First-principles data

Ga3Al2AsSb4 [Imm2], +6.75% shear strain between [100] and [001]
functional: DFT-PBEsol
⟨dNN⟩: 2.582 Å
shortest Sb nearest-neighbour distance: 2.602 Å
distance from Sb to its farthest first-shell neighbor: 2.689 Å

IrPt2Ni5Si8 [Pm], -1.2% biaxial strain in the (001) plane
functional: DFT-PBEsol
a: 7.699 Å
cell parameter along the b axis: 3.370 Å
c: 7.861 Å
calculated density: 8.993 g/cm³
⟨dNN⟩: 2.291 Å
shortest Ni nearest-neighbour distance: 2.251 Å